Computed values

r2SCAN predicts that amorphous molybdenum-niobium-nickel (50 at.% Mo, 32 at.% Nb and 18 at.% Ni) (remark: a learned potential made the glass; some cells are partly ordered; this method failed its lab check) has a total thermal conductivity κ$_{tot}$ at room temperature of 7.23 W/m-K, an electronic thermal conductivity κ$_{e}$ at room temperature of 6.42 W/m-K and a κ$_{lat}$ at room temperature of 0.81 W/m-K.
r2SCAN gives amorphous W62Si38 (remark: a learned potential made the glass; this method failed its lab check) a total thermal conductivity κ$_{tot}$ at room temperature of 4.34 W/m-K, an electronic thermal conductivity κ$_{e}$ at room temperature of 3.86 W/m-K and a κ$_{lat}$ at room temperature of 0.49 W/m-K.
r2SCAN predicts that amorphous molybdenum-copper-zirconium (58 at.% Mo, 23 at.% Cu and 19 at.% Zr) (remark: a learned potential made the glass; this method failed its lab check) has a total thermal conductivity κ$_{tot}$ at room temperature of 6.31 W/m-K, an electronic thermal conductivity κ$_{e}$ at room temperature of 5.58 W/m-K and a κ$_{lat}$ at room temperature of 0.73 W/m-K.
r2SCAN gives amorphous copper-tantalum-zirconium (57 at.% Cu, 37 at.% Ta and 6 at.% Zr) (remark: a learned potential made the glass; the alloy has partly unmixed; this method failed its lab check) a total thermal conductivity κ$_{tot}$ at room temperature of 5.37 W/m-K, an electronic thermal conductivity κ$_{e}$ at room temperature of 4.79 W/m-K and a κ$_{lat}$ at room temperature of 0.58 W/m-K.
r2SCAN gives amorphous tungsten-silicon-nitrogen (36 at.% W, 14 at.% Si and 50 at.% N) (remark: a learned potential made the glass; this method failed its lab check) a total thermal conductivity κ$_{tot}$ at room temperature of 1.35 W/m-K, an electronic thermal conductivity κ$_{e}$ at room temperature of 0.916 W/m-K and a κ$_{lat}$ at room temperature of 0.44 W/m-K.
r2SCAN gives amorphous Mo$_{7}$B$_{3}$ (remark: a learned potential made the glass; this method failed its lab check) a total thermal conductivity κ$_{tot}$ at room temperature of 6.06 W/m-K, an electronic thermal conductivity κ$_{e}$ at room temperature of 5.35 W/m-K and a κ$_{lat}$ at room temperature of 0.71 W/m-K.
r2SCAN gives amorphous Zr$_{3}$Mo (remark: a learned potential made the glass; this method failed its lab check) a total thermal conductivity κ$_{tot}$ at room temperature of 6.04 W/m-K, an electronic thermal conductivity κ$_{e}$ at room temperature of 5.41 W/m-K and a κ$_{lat}$ at room temperature of 0.63 W/m-K.
r2SCAN predicts that amorphous W68Y20Al12 (remark: a learned potential made the glass; the alloy has partly unmixed; this method failed its lab check) has a total thermal conductivity κ$_{tot}$ at room temperature of 4.57 W/m-K, an electronic thermal conductivity κ$_{e}$ at room temperature of 4.12 W/m-K and a κ$_{lat}$ at room temperature of 0.45 W/m-K.
r2SCAN predicts that amorphous tantalum-niobium-boron-nitrogen (62 at.% Ta, 6 at.% Nb, 26 at.% B and 6 at.% N) (remark: a learned potential made the glass; this method failed its lab check) has a total thermal conductivity κ$_{tot}$ at room temperature of 4.31 W/m-K, an electronic thermal conductivity κ$_{e}$ at room temperature of 3.83 W/m-K and a κ$_{lat}$ at room temperature of 0.49 W/m-K.
r2SCAN predicts that amorphous Mo77Cu23 (remark: a learned potential made the glass; some cells are partly ordered; this method failed its lab check) has a total thermal conductivity κ$_{tot}$ at room temperature of 7.11 W/m-K, an electronic thermal conductivity κ$_{e}$ at room temperature of 6.29 W/m-K and a κ$_{lat}$ at room temperature of 0.82 W/m-K.
r2SCAN gives amorphous aluminum-yttrium-nickel (75 at.% Al, 13.3 at.% Y and 11.7 at.% Ni) (remark: a learned potential made the glass; this method failed its lab check) a total thermal conductivity κ$_{tot}$ at room temperature of 6.86 W/m-K, an electronic thermal conductivity κ$_{e}$ at room temperature of 6.23 W/m-K and a κ$_{lat}$ at room temperature of 0.63 W/m-K.
r2SCAN gives amorphous zirconium-tantalum-copper (71 at.% Zr, 19 at.% Ta and 10 at.% Cu) (remark: a learned potential made the glass; some cells are partly ordered; this method failed its lab check) a total thermal conductivity κ$_{tot}$ at room temperature of 5.56 W/m-K, an electronic thermal conductivity κ$_{e}$ at room temperature of 5.02 W/m-K and a κ$_{lat}$ at room temperature of 0.54 W/m-K.
r2SCAN gives amorphous TaCu (remark: a learned potential made the glass; some cells are partly ordered; this method failed its lab check) a total thermal conductivity κ$_{tot}$ at room temperature of 5.32 W/m-K, an electronic thermal conductivity κ$_{e}$ at room temperature of 4.76 W/m-K and a κ$_{lat}$ at room temperature of 0.55 W/m-K.
r2SCAN gives amorphous zirconium-tungsten-copper-silicon (65 at.% Zr, 14 at.% W, 12 at.% Cu and 9 at.% Si) (remark: a learned potential made the glass; this method failed its lab check) a total thermal conductivity κ$_{tot}$ at room temperature of 4.86 W/m-K, an electronic thermal conductivity κ$_{e}$ at room temperature of 4.33 W/m-K and a κ$_{lat}$ at room temperature of 0.54 W/m-K.